Simulation summary

Ta6S (#2) was studied in DFT (r2SCAN), where its mean imaginary relative permittivity ε″ due to interband transitions in the 800–2500 nm range equals 43.6, its average 700–1350 nm optical absorption per particle volume for a small spherical nanoparticle in water equals 3.7 μm² per μm³ and its average 400–700 nm optical absorption per particle volume for a small spherical nanoparticle in water equals 11.0 μm² per μm³.
Within DFT (r2SCAN), Zr6C5 (#12) is found to have a mean imaginary relative permittivity ε″ due to interband transitions in the 800–2500 nm range of 17.9, an average 700–1350 nm optical absorption per particle volume for a small spherical nanoparticle in water of 7.09 μm² per μm³ and an average 400–700 nm optical absorption per particle volume for a small spherical nanoparticle in water of 14.3 μm² per μm³.
ZnNd3O (#63) was studied in DFT (r2SCAN), where its mean imaginary relative permittivity ε″ due to interband transitions in the 800–2500 nm range equals 34.4, its average 700–1350 nm optical absorption per particle volume for a small spherical nanoparticle in water equals 5.6 μm² per μm³ and its average 400–700 nm optical absorption per particle volume for a small spherical nanoparticle in water equals 24.6 μm² per μm³.
Within DFT (r2SCAN), V2BC (Cmcm) is found to have a mean imaginary relative permittivity ε″ due to interband transitions in the 800–2500 nm range of 31.6, an average 700–1350 nm optical absorption per particle volume for a small spherical nanoparticle in water of 4.5 μm² per μm³ and an average 400–700 nm optical absorption per particle volume for a small spherical nanoparticle in water of 14.0 μm² per μm³.
Within DFT (r2SCAN), keithconnite (Pd20Te7) is found to have a mean imaginary relative permittivity ε″ due to interband transitions in the 800–2500 nm range of 39.9, an average 700–1350 nm optical absorption per particle volume for a small spherical nanoparticle in water of 5.4 μm² per μm³ and an average 400–700 nm optical absorption per particle volume for a small spherical nanoparticle in water of 17.6 μm² per μm³.
Within DFT (r2SCAN), LaCaGe2 (#38) is found to have a mean imaginary relative permittivity ε″ due to interband transitions in the 800–2500 nm range of 19.1, an average 700–1350 nm optical absorption per particle volume for a small spherical nanoparticle in water of 7.24 μm² per μm³ and an average 400–700 nm optical absorption per particle volume for a small spherical nanoparticle in water of 11.0 μm² per μm³.
Within DFT (r2SCAN), Bi7Rh12Sr2 (#174) is found to have a mean imaginary relative permittivity ε″ due to interband transitions in the 800–2500 nm range of 37.6, an average 700–1350 nm optical absorption per particle volume for a small spherical nanoparticle in water of 5.1 μm² per μm³ and an average 400–700 nm optical absorption per particle volume for a small spherical nanoparticle in water of 18.5 μm² per μm³.
Within DFT (r2SCAN), CoZrScSi2 (#12) is found to have a mean imaginary relative permittivity ε″ due to interband transitions in the 800–2500 nm range of 28.4, an average 700–1350 nm optical absorption per particle volume for a small spherical nanoparticle in water of 5.3 μm² per μm³ and an average 400–700 nm optical absorption per particle volume for a small spherical nanoparticle in water of 13.8 μm² per μm³.
TiTaN (P4/nmm) was studied in DFT (r2SCAN), where its mean imaginary relative permittivity ε″ due to interband transitions in the 800–2500 nm range equals 44.0, its average 700–1350 nm optical absorption per particle volume for a small spherical nanoparticle in water equals 3.9 μm² per μm³ and its average 400–700 nm optical absorption per particle volume for a small spherical nanoparticle in water equals 17.2 μm² per μm³.
Within DFT (r2SCAN), Mo2Nb2C3 (#12) is found to have a mean imaginary relative permittivity ε″ due to interband transitions in the 800–2500 nm range of 40.8, an average 700–1350 nm optical absorption per particle volume for a small spherical nanoparticle in water of 3.9 μm² per μm³ and an average 400–700 nm optical absorption per particle volume for a small spherical nanoparticle in water of 11.2 μm² per μm³.